Calculated properties

Calculations on LaZn5 [P6/mmm] with r²SCAN yield an electrical resistivity due to phonon scattering at 300 K in the direction of highest conductivity, calculated with r²SCAN of 22.21 μΩ-cm, a resistivity anisotropy ρ_max/ρ_min (r2SCAN) of 1.75, a phonon contribution to the resistivity at 77 K (Ziman formula, r2SCAN meta-GGA) of 6.13 μΩ-cm, a phonon-limited (1/ρ)(dρ/dT) at T = 300 K from r2SCAN of 0.35 % per K, a Drude momentum relaxation time at T = 300 K calculated with r²SCAN of 8.5 fs and a Drude plasma frequency calculated with r2SCAN of 4.32 eV. Calculations on lanthanum dibromide [I4/mmm, No. 139] with r²SCAN yield an electrical resistivity due to phonon scattering at 300 K in the direction of highest conductivity, calculated with r²SCAN of 31.82 μΩ-cm, a resistivity anisotropy ρ_max/ρ_min (r2SCAN) of 48.55, a phonon contribution to the resistivity at 77 K (Ziman formula, r2SCAN meta-GGA) of 9.40 μΩ-cm, a phonon-limited (1/ρ)(dρ/dT) at T = 300 K from r2SCAN of 0.35 % per K, a Drude momentum relaxation time at T = 300 K calculated with r²SCAN of 15.5 fs and a Drude plasma frequency calculated with r2SCAN of 2.59 eV. With r²SCAN, we obtain for Tc1 V1 [Pm-3m, No. 221] an electrical resistivity due to phonon scattering at 300 K in the direction of highest conductivity, calculated with r²SCAN of 6.05 μΩ-cm, a resistivity anisotropy ρ_max/ρ_min (r2SCAN) of 1, a ρph(77 K) from Ziman's resistivity formula of 0.54 μΩ-cm, a phonon-limited (1/ρ)(dρ/dT) at T = 300 K from r2SCAN of 0.40 % per K, a Drude momentum relaxation time at T = 300 K calculated with r²SCAN of 27.3 fs and a Drude plasma frequency calculated with r2SCAN of 5.44 eV. With r²SCAN, we obtain for Rh2Sb [Fm-3m] an electrical resistivity due to phonon scattering at 300 K in the direction of highest conductivity, calculated with r²SCAN of 5.26 μΩ-cm, a resistivity anisotropy ρ_max/ρ_min (r2SCAN) of 1, a phonon contribution to the resistivity at 77 K (Ziman formula, r2SCAN meta-GGA) of 0.93 μΩ-cm, a phonon-limited (1/ρ)(dρ/dT) at T = 300 K from r2SCAN of 0.35 % per K, a τ_Drude(300 K) of 27.5 fs and a Drude plasma frequency calculated with r2SCAN of 5.82 eV. Calculations on AlB2-type titanium diboride with r²SCAN yield an electrical resistivity due to phonon scattering at 300 K in the direction of highest conductivity, calculated with r²SCAN of 6.21 μΩ-cm, a resistivity anisotropy ρ_max/ρ_min (r2SCAN) of 1.28, a phonon contribution to the resistivity at 77 K (Ziman formula, r2SCAN meta-GGA) of 0.18 μΩ-cm, a phonon-limited (1/ρ)(dρ/dT) at T = 300 K from r2SCAN of 0.55 % per K, a Drude momentum relaxation time at T = 300 K calculated with r²SCAN of 51.6 fs and a Drude plasma frequency calculated with r2SCAN of 3.76 eV. Calculations on NbTc [Pm-3m] with r²SCAN yield an electrical resistivity due to phonon scattering at 300 K in the direction of highest conductivity, calculated with r²SCAN of 4.25 μΩ-cm, a resistivity anisotropy ρ_max/ρ_min (r2SCAN) of 1, a phonon contribution to the resistivity at 77 K (Ziman formula, r2SCAN meta-GGA) of 0.45 μΩ-cm, a phonon-limited (1/ρ)(dρ/dT) at T = 300 K from r2SCAN of 0.38 % per K, a Drude momentum relaxation time at T = 300 K calculated with r²SCAN of 32.3 fs and a Drude plasma frequency calculated with r2SCAN of 5.97 eV. Calculations on Ba1 Cu2 K1 Sb2 [P-3m1, No. 164] with r²SCAN yield an electrical resistivity due to phonon scattering at 300 K in the direction of highest conductivity, calculated with r²SCAN of 13.74 μΩ-cm, a resistivity anisotropy ρ_max/ρ_min (r2SCAN) of 1579.14, a phonon contribution to the resistivity at 77 K (Ziman formula, r2SCAN meta-GGA) of 3.68 μΩ-cm, a phonon-limited (1/ρ)(dρ/dT) at T = 300 K from r2SCAN of 0.354 % per K, a Drude momentum relaxation time at T = 300 K calculated with r²SCAN of 22.0 fs and a Drude plasma frequency calculated with r2SCAN of 3.28 eV. Calculations on Ca1 Ga1 N1 [P4/nmm, No. 129] with r²SCAN yield an electrical resistivity due to phonon scattering at 300 K in the direction of highest conductivity, calculated with r²SCAN of 9.95 μΩ-cm, a resistivity anisotropy ρ_max/ρ_min (r2SCAN) of 8.94, a phonon contribution to the resistivity at 77 K (Ziman formula, r2SCAN meta-GGA) of 2.32 μΩ-cm, a phonon-limited TCR at 300 K of 0.377 % per K, a Drude momentum relaxation time at T = 300 K calculated with r²SCAN of 19.4 fs and a Drude plasma frequency calculated with r2SCAN of 4.22 eV. With r²SCAN, we obtain for WGaAl4 [P6322] an electrical resistivity due to phonon scattering at 300 K in the direction of highest conductivity, calculated with r²SCAN of 7.69 μΩ-cm, a resistivity anisotropy ρ_max/ρ_min (r2SCAN) of 2.16, a phonon contribution to the resistivity at 77 K (Ziman formula, r2SCAN meta-GGA) of 0.99 μΩ-cm, a phonon-limited (1/ρ)(dρ/dT) at T = 300 K from r2SCAN of 0.402 % per K, a Drude momentum relaxation time at T = 300 K calculated with r²SCAN of 32.6 fs and a Drude plasma frequency calculated with r2SCAN of 4.00 eV. With r²SCAN, we obtain for Ga1 Nb2 Sb3 [P-4m2, No. 115] an electrical resistivity due to phonon scattering at 300 K in the direction of highest conductivity, calculated with r²SCAN of 47.18 μΩ-cm, a resistivity anisotropy ρ_max/ρ_min (r2SCAN) of 1.79, a phonon contribution to the resistivity at 77 K (Ziman formula, r2SCAN meta-GGA) of 8.22 μΩ-cm, a phonon-limited (1/ρ)(dρ/dT) at T = 300 K from r2SCAN of 0.365 % per K, a Drude momentum relaxation time at T = 300 K calculated with r²SCAN of 26.4 fs and a Drude plasma frequency calculated with r2SCAN of 1.83 eV. Calculations on P2 Pt1 Rh3 [P-4m2, No. 115] with r²SCAN yield an electrical resistivity due to phonon scattering at 300 K in the direction of highest conductivity, calculated with r²SCAN of 4.83 μΩ-cm, a resistivity anisotropy ρ_max/ρ_min (r2SCAN) of 1.04, a phonon contribution to the resistivity at 77 K (Ziman formula, r2SCAN meta-GGA) of 0.68 μΩ-cm, a phonon-limited (1/ρ)(dρ/dT) at T = 300 K from r2SCAN of 0.38 % per K, a Drude momentum relaxation time at T = 300 K calculated with r²SCAN of 36.7 fs and a Drude plasma frequency calculated with r2SCAN of 5.22 eV. Calculations on Hg1 O1 Sc3 [Pm-3m, No. 221] with r²SCAN yield an electrical resistivity due to phonon scattering at 300 K in the direction of highest conductivity, calculated with r²SCAN of 24.45 μΩ-cm, a resistivity anisotropy ρ_max/ρ_min (r2SCAN) of 1, a ρph(77 K) from Ziman's resistivity formula of 2.20 μΩ-cm, a phonon-limited (1/ρ)(dρ/dT) at T = 300 K from r2SCAN of 0.41 % per K, a Drude momentum relaxation time at T = 300 K calculated with r²SCAN of 22.6 fs and a Drude plasma frequency calculated with r2SCAN of 2.98 eV. Calculations on Li2 Mg1 Pt1 [F-43m, No. 216] with r²SCAN yield an electrical resistivity due to phonon scattering at 300 K in the direction of highest conductivity, calculated with r²SCAN of 11.48 μΩ-cm, a resistivity anisotropy ρ_max/ρ_min (r2SCAN) of 1, a phonon contribution to the resistivity at 77 K (Ziman formula, r2SCAN meta-GGA) of 2.02 μΩ-cm, a phonon-limited (1/ρ)(dρ/dT) at T = 300 K from r2SCAN of 0.37 % per K, a Drude momentum relaxation time at T = 300 K calculated with r²SCAN of 11.5 fs and a Drude plasma frequency calculated with r2SCAN of 6.08 eV. With r²SCAN, we obtain for Cu2 K1 Se2 [I4/mmm, No. 139] an electrical resistivity due to phonon scattering at 300 K in the direction of highest conductivity, calculated with r²SCAN of 33.92 μΩ-cm. Calculations on BaPtN [P42/mmc] with r²SCAN yield an electrical resistivity due to phonon scattering at 300 K in the direction of highest conductivity, calculated with r²SCAN of 4.22 μΩ-cm, a resistivity anisotropy ρ_max/ρ_min (r2SCAN) of 42.45, a phonon contribution to the resistivity at 77 K (Ziman formula, r2SCAN meta-GGA) of 0.95 μΩ-cm, a phonon-limited (1/ρ)(dρ/dT) at T = 300 K from r2SCAN of 0.43 % per K, a τ_Drude(300 K) of 42.4 fs and a Drude plasma frequency calculated with r2SCAN of 4.29 eV. With r²SCAN, we obtain for Heusler LuCu2In [Fm-3m, No. 225] an electrical resistivity due to phonon scattering at 300 K in the direction of highest conductivity, calculated with r²SCAN of 14.04 μΩ-cm, a resistivity anisotropy ρ_max/ρ_min (r2SCAN) of 1, a phonon contribution to the resistivity at 77 K (Ziman formula, r2SCAN meta-GGA) of 2.78 μΩ-cm, a phonon-limited (1/ρ)(dρ/dT) at T = 300 K from r2SCAN of 0.347 % per K, a Drude momentum relaxation time at T = 300 K calculated with r²SCAN of 12.3 fs and a Drude plasma frequency calculated with r2SCAN of 5.32 eV.